We ran HSE06, with the vacuum from r²SCAN+rVV10 on a (100)-oriented surface of tetragonal Al1 Cu1 Si1 Te4 in I-4, No. 82 and found that its ionization energy I from DFT-HSE06 is 6.14 eV and its HSE06 electron affinity is 4.68 eV. We ran r2SCAN meta-GGA on a (201)-oriented surface of orthorhombic Na1 P4 Pd4 Rb1 in Pmc2_1, No. 26 (remark: perhaps lowered by a distortion) and found that its surface energy is 0.44 J/m^2. We ran VASP (PBEsol with hybrid band edges) on GaAs alloyed with 23% AlAs, co-doped with 10^18.65 cm⁻³ Cd and 10^16.5 cm⁻³ Se and grown at 400 °C with an anion share of 0.39 (remark: in holes, at the solubility limit) and found that its log10 doping limit (cm⁻³) is 15.74. When monoclinic Cd1 O3 Rb4 in C2/c, No. 15 is calculated with r2SCAN meta-GGA, the theoretical density is 4.25 g cm⁻³, the signed distance to the hull of all other phases (positive above) is 9 meV per atom and the cohesive energy per atom is 2.77 eV per atom. We ran r²SCAN+rVV10 on a (112)-oriented surface of tetragonal Cd1 La2 Se4 in I-42d, No. 122 (differently terminated) and found that its surface energy is 0.67 J/m^2. When Na3OBr antiperovskite is calculated with r2SCAN meta-GGA, the theoretical density is 2.93 g cm⁻³, the signed distance to the hull of all other phases (positive above) is -6 meV per atom and the cohesive energy per atom is 3.04 eV per atom. We ran r2SCAN meta-GGA on orthorhombic Ga1 Nd1 O3 in Pnma, No. 62 and found that its formation energy per atom is -2.93 eV per atom. We ran HSE06 hybrid DFT on Zn2GeS4 in I-4 and found that its calculated minimum vertical gap between the valence and conduction bands is 3.15 eV.